crystal & space group & functional & formation energy [eV per atom] \\
\hline
intermetallic Ir$_3$PtCu$_2$Al$_{10}$ & Amm2 & DFT-PBEsol & -0.53 \\